Simulation summary

N2H4 adsorbed on Mo(321) precovered with 1.8 acac per nm², 1.67 nm² cell, acac: acetylacetonate by RPBE//rev-vdW-DF2 (remark: the same calculation in rev-vdW-DF2 missed its lab check on clean surfaces; the layer has a lower arrangement that the search missed; the clean surface's cell may differ in width) → shift in adsorption energy vs. the clean surface (positive if weaker) 0.26 eV
rutile TiO2 in P42/mnm, Mn on Ti's site, charge -2, spin 5/2, about D2h symmetry, nucleus: Ti with 6 O at 1.87 to 1.99 Å, 3.56 Å from the atom with the most spin, mean of 4 alike by DD-PBE0 on HSE06 geometries → spin density integrated over the atom's Voronoi cell 0.037 electrons
hydrolysis of the Si–O bond in the SiO2 cluster model SiF3-OSiH3 by H2O in aqueous solution, 2 further explicit waters, in pure water, associative path by LC-ωPBE-D3(BJ)/SMD//B3LYP-D4 (remark: this method missed its lab check) → complexation free energy at 25 °C (reactant complex minus separated reactants) 24.0 kJ mol⁻¹, Gibbs energy change from the separated reactants to the first intermediate (adduct) at 25 °C 6.6 kJ mol⁻¹, Gibbs free energy of the second transition state (H transfer) relative to the separated reactants at 25 °C 28.9 kJ mol⁻¹, second-intermediate free energy referenced to the free reactants (adduct, 25 °C) 14.9 kJ mol⁻¹, Gibbs free energy of TS3 (H transfer) relative to the separated reactants at 25 °C 25.9 kJ mol⁻¹, Gibbs energy of the third reaction intermediate (adduct) minus the summed Gibbs energies of the individual reactants at 25 °C 26.9 kJ mol⁻¹
rutile-type GeO2(110) bearing 5.6 terminal F/nm² and 5.6 bridging F/nm² after fluorination, etch step *GeF + HF(g) → *GeF-F + H (on 1 O) (HF splitting its H-F bond), 1.07 nm² cell by RPBE//r²SCAN+rVV10 (remark: not checked against measurements; other bonds change too; sensitive to the slab's thickness) → reaction barrier measured from the adsorbed initial state 1.97 eV, ETS (relative to separated reactants) 1.96 eV, reverse activation barrier 0.77 eV
amorphous In-Zn oxide (In:Zn = 5:1), O atom (neighbours Zn at 1.97 Å (which has 4 O), In at 2.10 Å (5 O), Zn at 2.10 Å (4 O), In at 2.33 Å (6 O); 1.61 Å from the defect) at an O vacancy (charge +2; the missing O was bonded to 1 In and 2 Zn; nearest metals Zn at 2.0 Å, Zn at 2.1 Å, In at 2.3 Å, Zn at 3.2 Å and In at 3.6 Å) by HSE06 on r²SCAN geometries (remark: such values missed their lab check; a learned potential made the glass; the sign means little, as η is near 1) → NQCC C_Q for ¹⁷O -2.74 MHz, quadrupolar asymmetry parameter ηQ 0.87
a free-standing (112) film of 8 cation layers cut from tetragonal (P42/nmc) ZrO2, indexed on a 3.6 × 3.6 × 5.2 Å cell, with 5 H2O taken up on each face per 37 Å² cell by PBEsol on r²SCAN+rVV10 geometries (remark: the same calculation in r2SCAN+rVV10 missed its lab check; the bare film is only metastable; it may have no barrier to the lower form; only metastable) → binding energy per adsorbed H2O relative to the pristine film (negative for favorable binding) -1.104 eV
the reaction HCOOH* → HCOO* + H* on Ir(111) precovered with 7.8 CO per nm², 1.03 nm² cell by rev-vdW-DF2 (remark: this method missed its lab check on clean surfaces' barriers; the layer rearranges into a higher form than its reference, and a lower one may exist) → intrinsic activation energy of the surface step, from the adsorbed reactant 0.46 eV, reverse Ea relative to isolated adsorbed products 0.98 eV, ΔETS relative to the clean surface (gas-phase reference for both) 0.29 eV
rock-salt MgO, Pt(Mg) defect, charge 0, spin 1, about Oh symmetry, nucleus: Mg with 6 O at 2.02 to 2.11 Å, 4.25 Å from the atom with the most spin, mean of 6 alike by r²SCAN on HSE06 geometries → ²⁵Mg quadrupolar coupling constant CQ -3.39 MHz, spin density integrated over the atom's Voronoi cell 0.009 electrons
dimerized Si(100)-(2×1) with one terminal Si-H bond per dimer atom, etch step (*Si)2(*SiH)Si• + CH2F2(g) → (*Si)2(*SiH)SiF + CH2F(g) (the dangling bond taking F from CH2F2), 1.18 nm² cell by RPBE//r²SCAN+rVV10 (remark: not checked against measurements) → energy of adsorption before reaction (negative = favourable) 0.12 eV, net energy change from isolated reactants to isolated products -0.50 eV, energy of reaction from infinitely separated reactants to surface-bound products prior to desorption -0.35 eV, desorption energy E_des of the volatile product -0.16 eV
clean (0001) surface of ruthenium, band of the symmetric C-H stretch of CH2 bonded to C and Ru (one mode per cell) at the reacting site after the step Pt(MeCp)Me3 → C9H15Pt* + H* (Pt(MeCp)Me3 dissociates at a C-H bond of the ring's methyl), 1.0 nm² cell by rev-vdW-DF2 (remark: such values missed their lab check in r2SCAN+rVV10; the product may have lower forms) → vibrational frequency in the harmonic approximation 2964 cm-1
ZrSiO4 in #141, Y(Zr)-P(Si) pair, charge 0, C2v symmetry, local vibrational mode: the only one by r2SCAN meta-GGA (remark: may lie within the host's longitudinal optical band) → kinetic energy distribution (KED) fraction for the P atom in the defect 0.28, mode kinetic energy fraction on O at 1.53 Å from the defect P atom (higher value of 2 such neighbors) 0.13, fraction of the mode's kinetic energy on an O atom 1.53 Å from the defect's P (smaller fraction of 2 such atoms) 0.13, mode kinetic energy fraction on O at 1.54 Å from the defect P atom (higher value of 2 such neighbors) 0.07, fraction of the mode's kinetic energy on an O atom 1.54 Å from the defect's P (smaller fraction of 2 such atoms) 0.07, inclination to the c axis of the motion of the phosphorus atom in the defect 0 °
V_S–2F complex near the a-HfO2/monolayer MoS2 interface, 1.5 Å into the monolayer MoS2 from interface 1 by TASK (remark: one site in one model; one charge is only metastable; includes a wider rearrangement of the stack; the same calculation in HSE06 missed its lab check) → Et − EV (+1/0, ML MoS2) -1.25 eV
elementary step TaI5(ads) + Al(ads) → TaI4(ads) + AlI(ads) on Al-terminated Al3Ta(110) at a precoverage of 17.2 Al nm⁻², 1.4 nm² cell by optB88-vdW//rev-vdW-DF2 (remark: the same calculation in rev-vdW-DF2 missed its lab check on clean surfaces' barriers; the surface itself rearranges; close to its periodic image, so may depend on the cell's size; the barrier may be too low, as DFT didn't follow the whole path; a lower minimum lies just before the saddle; DFT didn't follow the whole path) → activation barrier with respect to the separately adsorbed reactants 0.31 eV
Al2O3 on 4H-SiC(0001), O atom (bonded to 3 Al at 1.90 to 1.93 Å; 2.5 Å from the defect's centre; 2.1 Å into the amorphous Al2O3 from the interface at the C face (000-1) of 4H-SiC) at an O vacancy (charge 0; 2.1 Å into the amorphous Al2O3 from the interface at the C face (000-1) of 4H-SiC) in a stack by r²SCAN ΔSCF on HSE06 geometries (remark: atoms' shifts narrowly missed their lab check; one small model of the interface) → O 1s core-level shift relative to the same atom in the defect-free structure -0.13 eV
(0001) face of beta-Si3N4 bearing 6.0 fluorine atoms and 6.0 NH groups per square nanometer, etch step (*N)2(*NH)SiF + HCl(g) → (*N)(*NH)SiClF + *NH (HCl breaking the Si-N back bond (to *N)), 1.50 nm² cell by r²SCAN+rVV10 (remark: this method missed its lab check on barriers; a higher saddle may lie on the way; the saddle covers only a later part of the step) → reaction barrier measured from the adsorbed initial state 1.68 eV, ETS (relative to separated reactants) 1.41 eV, overall reaction barrier, taken as the greatest climb from any state to one after it 1.68 eV
SiF3–OSi(OH)3 + H3O⁺(aq) (Si–O acid hydrolysis, SiO2 cluster model), 6 further explicit waters, etchant at 1 mol/L, associative path by ωB97M-V/SMD//B3LYP-D4 (remark: this method missed its lab check; probably too high, as the hydronium must stay beside the bond) → Gibbs energy of activation at 25 °C taken as the largest increase from the reactants or any preceding minimum 45.1 kJ mol⁻¹, log10 of the pseudo-first-order Eyring rate constant per bond in s⁻¹ at 25 °C and 1 mol/L etchant 4.9, decimal logarithm of the second-order Eyring rate coefficient per bond in dm³ mol⁻¹ s⁻¹ at 25 °C and infinite dilution 4.9
elementary step SiHCl3* → SiCl3* + H* on the Si termination of NiSi2(111) at 8.7 nm⁻² Cl precoverage, 1.15 nm² cell by optB88-vdW//rev-vdW-DF2 (remark: the same calculation in rev-vdW-DF2 missed its lab check on clean surfaces' barriers; the barrier may be too high, as the path starts above the reactants' lowest state; the surface itself rearranges; the layer rearranges into a higher form than its reference, and a lower one may exist) → ETS − E(gas-phase reactant) 2.23 eV
monoclinic HfO2 in P21/c, interstitial Fe, net spin 4 μB at charge +2 and 3 μB at charge +1 by r2SCAN meta-GGA (remark: the spin is unsure) → generalised configuration coordinate offset ΔQ between the +2 and +1 charge states 2.04 amu^½ Å, maximum atomic displacement between charge states +2 and +1 0.13 Å
a single Pd adatom at a close-packed step of Ta(110) by transition-state theory on PBEsol (remark: the same calculation in r2SCAN+rVV10 missed its lab check on barriers) → terrace site-to-site jump frequency per path at 25 °C 650 s⁻¹, terrace site-to-site jump frequency per path at 100 °C 50000 s⁻¹, terrace site-to-site jump frequency per path at 250 °C 6.9e+06 s⁻¹, terrace site-to-site jump frequency per path at 400 °C 1.1e+08 s⁻¹
reaction Al(CH3CH(CH2)CH3)2* → Al(CH3CH(CH2)CH3)* + CH3CH(CH2)CH3* on Al/Cu-terminated η2-CuAl(001) (axes b < c < a) by optB88-vdW//rev-vdW-DF2 (remark: this method puts whole depositions too far uphill) → reaction energy with each species adsorbed separately -0.33 eV
gaseous Ir(iPr-amd)(CO), name: carbonyl(N,N'-diisopropylacetamidinato)iridium by G0W0@ωB97X-D3(BJ)//ωB97X-D3(BJ) (remark: not checked against measurements) → IE of occupied level 31, numbered from the top with degenerate levels merged 33.2 eV
wurtzite ZnO in #186, N(O)-Cu(Zn) pair, charge +3, spin 1/2, about Cs symmetry, nucleus: O with 4 Zn at 1.90 to 2.02 Å, 3.02 Å from the atom with the most spin, mean of 2 alike by PBEsol on HSE06 geometries (remark: may be spin-contaminated) → isotropic hyperfine parameter a for ¹⁷O -0.92 MHz, ¹⁷O anisotropic hfi parameter (A∥ − a)/2 -0.92 MHz, ¹⁷O nuclear quadrupole coupling e²Qq/h -1.64 MHz, spin density integrated over the atom's Voronoi cell 0.005 electrons
a single Sn adatom at an A step (with a square microfacet) of Pt(111) by transition-state theory on PBEsol (remark: the same calculation in r2SCAN+rVV10 missed its lab check on barriers; the prefactor is assumed, and may be tenfold off) → rate constant k(25 °C) per path for descent of the step by the exchange mechanism 33 s⁻¹, rate constant k(100 °C) per path for descent of the step by the exchange mechanism 4700 s⁻¹, rate constant k(250 °C) per path for descent of the step by the exchange mechanism 1.3e+06 s⁻¹, rate constant k(400 °C) per path for descent of the step by the exchange mechanism 3.1e+07 s⁻¹
EtOH adsorbed on α-quartz SiO2(10-10) with 7.6 vicinal silanols per nm², coverage 0.76 per nm², intact by RPBE-D3//r²SCAN+rVV10 (remark: the same calculation in r2SCAN+rVV10 missed its lab check) → adsorption energy, defined as E(adsorbate/surface) − E(surface) − E(free adsorbate) -0.67 eV
nitrided SiO2 on the polar faces of 4H-SiC, Si atom (bonded to 2 O at 1.65 to 1.69 Å, 1 N at 1.76 Å and 1 C at 1.90 Å; 1.9 Å from the defect's centre; 2.1 Å into the amorphous SiO2 from the interface at the Si face (0001) of 4H-SiC) at an O vacancy (charge +1; spin moment 1 μB; 2.0 Å into the amorphous SiO2 from the interface at the Si face (0001) of 4H-SiC) in a stack by HSE06 ΔSCF (remark: atoms' shifts narrowly missed their lab check; one small model of the interface; the mean of any spin-split line; atoms move off their sites; the carrier is trapped on other atoms nearby; the frozen core made Si's shifts 12% too large in test molecules) → Si 2p core-level shift relative to the same atom in the defect-free structure -0.43 eV
zinc-doped GaAlAs2 (P-4m2) with [Zn_Ga] = 1.4×10²¹ cm⁻³ (12.5% of that sublattice), ordered alloy, periodic array of neutral dopants, at the undoped r2SCAN lattice, no spin-orbit coupling by TASK on r²SCAN geometries (remark: not checked against measurements) → number of free holes per dopant atom 1
(110) face of bare tungsten, ordered monolayer of the carboxylic acid C7H5F9O2 (R-COOH → RCOO* + ½ H2, R = 1H,1H,2H,2H-perfluorohexyl), 3.54 molecules per nm², 1 per cell by BEEF-vdW on rev-vdW-DF2 geometries (remark: this kind of calculation missed its lab check; such changes were mostly too negative; a carboxylate has bent over, and binds through its carbon too) → change in work function after coating (Δφ) 0.92 eV
ZnGaInO4 in #10, F(i)-Al(Ga) pair, with its cations ordered, net spin 3 μB at charge +2 and 2 μB at charge +1 by r2SCAN meta-GGA (remark: the same atoms are lower as another defect; one charge would lose its carrier to a band; depends on the cell's size) → generalised configuration coordinate offset ΔQ between the +2 and +1 charge states 0.82 amu^½ Å, maximum atomic displacement between charge states +2 and +1 0.06 Å
alpha-Al2O3, Fe(i) defect, net spin 1 μB at charge -1 and 2 μB at charge -2 by DD-r²SCAN (remark: one charge is never the lowest (negative U); the spin is unsure; a lower electronic state was found; such values missed their lab check) → vertical absorption energy for exciting an electron from the defect at charge -2 to the conduction band 3.56 eV, vertical emission energy for radiative hole capture at charge state -2 6.59 eV
Nb/GaN(10-10) (single adatom, bare surface) by rev-vdW-DF2 (remark: the same calculation in r2SCAN+rVV10 missed its lab check on metal adatoms; the adatom is metastable, as it's lower once it enters or rearranges the surface) → energy change on adsorbing an isolated atom on the surface (negative if bound) -5.467 eV
bare GaAs(111)A(2×2) slab, reaction PH2C(CH3)3(g) → PHC(CH3)3* + H* (dissociative adsorption; PHC(CH3)3 goes to the Ga atom and H to the As atom) at two bonded surface atoms (bare Ga and bare As), 1.66 nm² cell by r²SCAN+rVV10 → P-Ga bond length of the newly formed bond in the product 2.34 Å, H-As bond length of the newly formed bond in the product 1.51 Å
polar orthorhombic (Pca21) Hf0.5Zr0.5O2 with Sc on 9.38% of the cation sites and V on 9.38% of the cation sites, stress-free, one quasi-random Hf13Zr13Sc3V3O64 cell, single domain, axis 1 the long one and 3 along the polarization as counted from fluorite by HSE06 hybrid DFT (remark: not checked against measurements) → e31 -1.27 C/m2, e32 -0.92 C/m2, e15 -0.58 C/m2, e24 0.23 C/m2